Simulation summary

With PBEsol, we obtain for CdMg2CaSe4 [I4/mmm] a lattice parameter along the a axis of 5.648 Å, a c-axis lattice parameter of 11.18 Å, a density of 4.816 g cm⁻³, an average nearest-neighbour interatomic distance of 2.771 Å and an average distance d_avg from Se to the 6 nearest atoms of 2.814 Å. With PBEsol, we obtain for substitutional Ni on the Cd site in cinnabar-type CdTe (8.33% Ni) a lattice parameter along the a axis of 4.493 Å, a c-axis lattice parameter of 10.08 Å, a ⟨d⟩ from the doped site to its 4 NNs of 2.530 Å and a relative change in volume per atom of -3.334 %. With r²SCAN, we obtain for substitutional Rb on the K site in ThNa2K2O4 [C2/m] (1 in 6) a lattice parameter along the a axis of 12.72 Å, a lattice constant b of 3.732 Å, a c-axis lattice parameter of 8.941 Å, a ⟨d⟩ from the doped site to its 5 NNs of 2.877 Å and a relative change in volume per atom of 0.920 %. With r²SCAN, we obtain for La6GeBi2Te3 [C2/m] a lattice parameter along the a axis of 20.11 Å, a lattice constant b of 4.601 Å and a c-axis lattice parameter of 9.268 Å. With r²SCAN, we obtain for Si3C2Ge [P2] a lattice parameter along the a axis of 4.735 Å, a lattice constant b of 4.773 Å and a c-axis lattice parameter of 7.464 Å. Calculations on substitutional Si on the In site (site 7 of 7) in In7NP3As3 [Imm2] (1 in 14) with r²SCAN yield a lattice parameter along the a axis of 4.117 Å, a lattice constant b of 4.132 Å, a c-axis lattice parameter of 40.61 Å, a ⟨d⟩ from the doped site to its 4 NNs of 2.297 Å and a relative change in volume per atom of -1.656 %. With r²SCAN, we obtain for substitutional Te on the As site (site 1 of 2) in Ga5As3Se3 [Pmm2] (1 in 12) a lattice parameter along the a axis of 3.997 Å, a lattice constant b of 11.89 Å, a c-axis lattice parameter of 5.691 Å, a ⟨d⟩ from the doped site to its 4 NNs of 2.691 Å and a relative change in volume per atom of 2.240 %. Calculations on SnAg4Au [Amm2] with r²SCAN yield a lattice parameter along the a axis of 4.741 Å, a lattice constant b of 3.115 Å, a c-axis lattice parameter of 15.03 Å, a density of 11.18 g cm⁻³, an average nearest-neighbour interatomic distance of 2.895 Å and a shortest interatomic distance of 2.859 Å.